Simulation summary

* SiC (F-43m), Sc on Si's site at the intrinsic stacking fault on (111), charge -1, relative to its site in the bulk on the polar fault's lower-energy side: HSE06 on r2SCAN geometries (VASP) (remark: not checked against measurements; uncertain by about 0.01 eV from the potential step across the fault) site energy ΔE in a hexagonal (h) stacking environment, 0.3 Å from the centre of the planar defect towards the cation-terminated face -0.163 eV, site energy at 2.2 Å from the fault center toward the anion face (hexagonal stacking) -0.031 eV
* the reaction Ru(tmm)(CO)3* + O* → Ru(CO)3* + CH2C(CH2)CH2O* on Ru(0001) precovered with 10.1 O per nm², 1.59 nm² cell, tmm: trimethylenemethane: harmonic transition-state theory on rev-vdW-DF2 (remark: this method missed its lab check on clean surfaces' barriers; the barrier may be far too high, as the path may not begin at the reactant's lowest pose; the barrier may be too low, as DFT didn't follow the whole path; DFT didn't follow the whole path; may be too fast, as any rise to the separated fragments isn't counted) log10 of the forward rate constant in s⁻¹ at 200 °C, per site at unit coverages -11.1, log10 of the forward rate constant in s⁻¹ at 300 °C, per site at unit coverages -6.9, log10 of the forward rate constant in s⁻¹ at 400 °C, per site at unit coverages -3.9
* a-Si2N2O, reaction Si-N + H2 → Si-H + H-N of one molecule with one Si-N bond, at one 1.75 Å bond picked as typical, with the attacked Si bonded to 1 O and 3 N, and the leaving N to 3 Si at angles of 119° and 132° to the bond, at the transition state: r2SCAN+rVV10 (remark: a learned potential made the glass; other bonds change too; the highest of 2 saddles) imaginary frequency (rest of the glass fixed) 1131 cm-1, r(Si_attacked–N_leaving) 1.97 Å, interatomic distance from the attacked Si center to the attacking H of the reacting molecule 1.59 Å, distance between the attacking H of the molecule and the transferred H 1.16 Å, r(leaving N···transferred H) 1.18 Å
* ferroelectric orthorhombic hafnium oxide, Mn at an interstitial site (Mn_i), at the global minimum of its migration energy profile: HSE06 (remark: a rival form or path lies close; not checked against measurements) relaxation volume ΔV_rel of the 0 charge state 9.8 Å^3
* the gas-phase reaction [LaF3]2 → 2 LaF3: r2SCAN-D4//PBE0-D3(BJ) (remark: not checked against measurements) reaction enthalpy for dissociation at 298 K 202.6 kJ/mol
* amorphous InGaZnO4, Ga atom (bonded to 5 O; 2.60 Å from the defect) at interstitial H (charge -1; as a hydroxyl; nearest metals Ga at 2.4 Å, Ga at 2.6 Å, Zn at 2.9 Å, In at 2.9 Å and Zn at 3.0 Å): r²SCAN (remark: not checked against measurements; a learned potential made the glass; it may ionize in a larger cell; metals trap two of the electrons, and in HSE06 such forms are almost never as stable as charge +1; includes a lasting rearrangement of the glass; without the cell's charged background, about 0.2 eV higher per unit of positive charge; with the core hole its sign may differ) initial-state Ga 1s binding energy relative to the average for gallium in the defect-free film 0.29 eV, change in the atom's initial-state Ga 1s binding energy on introducing the defect 0.19 eV
* hydroxylated monoclinic ZrO2(-111), with 4.5 bridging OH per nm², reaction O-H* + MoCl5 → O-MoCl4* + HCl at a full inhibitor layer of (dimethylamino)trimethylsilane (bound by SiMe3(NMe2) + H* → SiC3H9* + C2H7N; 3.0 per nm²), less one molecule per cell,, 1.33 nm² cell, gas at 10 Pa: transition-state theory on optB88-vdW//r2SCAN+rVV10 (remark: not checked against measurements; from a constrained structure, not a true saddle; with estimated vibrations) Arrhenius activation energy of the surface reaction starting from the adsorbed state at 400 °C 0.42 eV, log10 of the first-order rate constant for reaction of the adsorbed species, in s⁻¹, at 400 °C 10.4, log10 of the reverse rate constant in s⁻¹ at 400 °C 10.2, log10 of the reactive uptake coefficient at 400 °C 0.0
* α-quartz SiO2(0001) with 9.7 geminal silanols per nm², etch step (*O)SiF3 + H2O(g) → *OH + SiF3(OH)(g) (H2O breaking the last Si-O back bond; once the site has reacted with 1 HF), 1.44 nm² cell: r2SCAN+rVV10 d_O-H (new bond, product) 0.98 Å